According to DFT-r2SCAN, Mn3Co4Sn [#229] has a volume of 12.4 Å³ per atom. According to DFT-r2SCAN, LiV3O6 [Cm] has a volume of 9.8 Å³ per atom.